DFT results

Task: estimate the r2SCAN result for NbFe2B4 (Immm, orthorhombic).
Answer: average volume per atom 8.7 Å^3/atom